Simulation summary

clean Cu(100) surface, O atom (bonded to O, and to 2 Cu of the surface; one of 2 alike) of intact adsorbed O3, coverage = 0.99/nm2
functional: r²SCAN ΔSCF on r²SCAN+rVV10 geometries
remark: at best metastable, as a reacted form is lower
O 1s binding energy (referenced to the Fermi level, calibrated to one measured line): 530.86 eV

alpha-quartz germanium(IV) oxide in P3121, no. 152, Br_i, ground-state configuration along the migration path
functional: HSE06 hybrid DFT
remark: a rival form or path lies close; not checked against measurements
lowest of the three principal elastic dipole components, charge -1, Fermi level pinned to the VBM (positive = lattice dilation): 6.7 eV
second-largest principal value of the elastic dipole tensor Pij at q = -1 with the Fermi level at the valence band edge (positive sign for expansion): 9.1 eV
most positive principal value of the elastic dipole tensor for charge state -1, Fermi level pinned at the VBM (positive for an expansive defect): 11.5 eV

cubic diamond (carbon), nearest-neighbor B_C–Mg_C pair, charge +1, spin 1, about C3v symmetry, nucleus: C with 3 C at 1.48 to 1.50 Å and 1 Mg at 1.92 Å, with the most spin, mean of 3 alike
functional: HSE06 hybrid DFT
isotropic HFCC for ¹³C: 38.5 MHz
dipolar part of the ¹³C hyperfine interaction, (A∥ − A_iso)/2: 25.2 MHz
local spin population from Voronoi analysis: 0.417 electrons
integrated s spin density inside the atomic PAW sphere: 0.020 electrons
l = 1 component of the spin population in the atom's PAW sphere: 0.272 electrons

zinc-blende ZnS in F-43m, Ag on Zn's site next to interstitial H, charge 0, C3v symmetry, local vibrational mode: the 2nd highest of 4, a bend or wag of H across its bond to S, 2-fold degenerate
functional: HSE06 at r²SCAN's lattice
harmonic frequency calculated in the 64-atom host supercell with one k-point: 500 cm⁻¹

indium zinc oxide (amorphous, 2 In per 1 Zn), O atom (bonded to 4 Zn; 3.75 Å from the defect) at interstitial H (charge -1; as a hydroxyl; nearest metals Zn at 2.4 Å, In at 2.8 Å, In at 2.9 Å, In at 3.0 Å and In at 3.1 Å)
functional: HSE06 on r²SCAN geometries
remark: such values missed their lab check; a learned potential made the glass; metals trap two of the electrons, and in HSE06 such forms are almost never as stable as charge +1; the sign means little, as η is near 1
NQCC C_Q for ¹⁷O: 1.63 MHz

SiO2 (amorphous, surface OH: 4.1 nm⁻²), band of the O-H stretch of hydrogen-bonded OH bonded to Si (the 3rd highest in wavenumber of 3 such; one mode per cell) at the reacting site after the step O-H* + SiMe3(OEt) → O-SiMe2(OEt)* + CH4, cell area 1.5 nm²
functional: r²SCAN+rVV10
remark: such values missed their lab check in r2SCAN+rVV10; one small patch, and a learned potential made the glass; the product may have lower forms
harmonic frequency: 3213 cm⁻¹
harmonic wavenumber after deuteration (H → D): 2350 cm⁻¹

the reaction RhCl(CO)2* + BH2* → Rh(CO)2* + BH2Cl* on Rh(100)
functional: RPBE//rev-vdW-DF2
remark: only an estimate, as no saddle converged; further bonds break past the saddle
barrier height from the separately adsorbed reactants: 1.04 eV

the gas-phase protolysis MoH2(O)Cl2 + H2 → MoH3(O)Cl + HCl
functional: transition-state theory with Eckart tunneling on PBE0-D3(BJ)//ωB97X-D3(BJ) (ωB97X-V for some structures)
remark: the same calculation in ωB97M-V missed its lab check on rates
log₁₀ of the second-order rate constant (cm³ molecule⁻¹ s⁻¹) in the infinite-pressure limit at 100 °C: -29.2
log₁₀ of the second-order rate constant (cm³ molecule⁻¹ s⁻¹) in the infinite-pressure limit at 200 °C: -25.6
log₁₀ of the second-order rate constant (cm³ molecule⁻¹ s⁻¹) in the infinite-pressure limit at 300 °C: -23.2
log₁₀ of the second-order rate constant (cm³ molecule⁻¹ s⁻¹) in the infinite-pressure limit at 400 °C: -21.6

Se diffusion along the coincidence interface of Rh(111) with Al-terminated α-Al2O3(0001), matched at 3:1 surface cells, rotated by 30°, Al2O3 strained by -2.2% and -2.2%
functional: r2SCAN meta-GGA
remark: this method missed its lab check; an idealized interface; the cell's two interfaces act on each other across the thin layer
energy barrier for migration along [-101] of the pair formed by Se on a Rh site and a Rh vacancy: 1.44 eV
energy barrier for migration along [1-21] of the pair formed by Se on a Rh site and a Rh vacancy: 1.44 eV

H-containing amorphous SiOCN (11 at.% H, simulated as Si40O40N18C10H14), reaction Si-N + HBr → Si-Br + H-N of one molecule with one Si-N bond, attack on Si bonded to 2 O and 2 N, at one 1.69 Å bond chosen for a low-energy TS, the leaving N linked to 1 H and 2 Si with angles of 117° and 135° to that bond
functional: r²SCAN+rVV10
remark: this method missed its lab check on reaction energies; the glass is a bond-switching model; the attacked bond doesn't fully break
ΔrE relative to the infinitely separated molecule and glass, negative if exoergic: -0.46 eV

(La, W) co-doped monoclinic Hf0.5Zr0.5O2 (P21/c) with 6.25% La and 3.12% W on the cation sites, fully relaxed, single Zr15Hf14La2WO64 SQS
functional: DFT (PBEsol)
remark: not checked against measurements
average high-frequency dielectric constant ε∞: 5.21

gas-phase abstraction Sc(Me-amd)Cp2 + CH3 → Sc(CH3NC(CH2)NCH3)Cp2 + CH4, Me-amd: N,N'-dimethylacetamidinate
functional: transition-state theory with Eckart tunneling on PW6B95-D3(BJ)//ωB97X-D3(BJ)
remark: not checked against measurements
log₁₀ of the second-order rate constant (cm³ molecule⁻¹ s⁻¹) in the infinite-pressure limit at 100 °C: -17.9
log₁₀ of the second-order rate constant (cm³ molecule⁻¹ s⁻¹) in the infinite-pressure limit at 200 °C: -17.3
log₁₀ of the second-order rate constant (cm³ molecule⁻¹ s⁻¹) in the infinite-pressure limit at 300 °C: -16.7
log₁₀ of the second-order rate constant (cm³ molecule⁻¹ s⁻¹) in the infinite-pressure limit at 400 °C: -16.3

Ir(100) with adsorbed cyclo-CCCH2CH2CCH(O)CH2CH2
functional: optB88-vdW//rev-vdW-DF2
remark: the same calculation in rev-vdW-DF2 missed its lab check
formation energy referenced to gas-phase H2O, CH4 and H2: 6.18 eV

clean α-Al2O3(0001), intact adsorbed SiH2(NMe2)2, coverage = 0.73/nm2
functional: r²SCAN on r²SCAN+rVV10 geometries
remark: partly dissociated, with a bond stretched by over 18%; a bond of the surface opens
ΔE_vac relative to the adsorbate-free surface: -0.41 eV

Si-terminated PtSi(011) (axes b < a < c) with 15.8 Si per nm² preadsorbed plus adsorbed atomic O, surface cell area 1.58 nm²
functional: RPBE//rev-vdW-DF2
remark: the same calculation in rev-vdW-DF2 missed its lab check on clean surfaces; the search may have missed a lower arrangement of the layer
formation energy with H2O(g) and H2(g) as reference states: -0.56 eV

a single Au adatom on Al(111) under 1.5% of biaxial tension
functional: transition-state theory on RPBE with r²SCAN+rVV10's prefactor
remark: not checked against measurements
hop frequency per pathway in the easiest direction at 25 °C: 1.4e+10 s⁻¹
hop frequency per pathway in the easiest direction at 100 °C: 3.7e+10 s⁻¹